manganese mononitride (MnN) in I4/mmm by PBEsol → volume 8.5 Å³ per atom
AgYSe2 in P-421m by TASK → calculated band gap 1.96 eV
CuAgPdO4 in Imma by r²SCAN → lattice constant a 5.607 Å, lattice constant b 6.176 Å, lattice constant c 9.571 Å, density 6.851 g/cm³, mean distance to the nearest neighbour 1.992 Å
Ge3SnS2Se2 in Pmm2 by MACE-MPA-0 (machine-learned potential) (remark: without LO-TO splitting) → top optical phonon 227 cm⁻¹
Zr2I5F in Amm2 by LDA → calculated band gap 0.00 eV
indium(III) antimonide (InSb) in R3m, lattice fixed to that of BiSb by HSE06 → density of states within about 0.2 eV of the Fermi level 0.596 states/eV per atom, mean Fermi velocity 10.22 10⁵ m/s
RhNaCs2F6 in Fm-3m by PBEsol → volume 16.4 Å³ per atom
SrAuAs in P-6m2 by v2-sregTM → density of states within about 0.2 eV of the Fermi level 0.137 states/eV per atom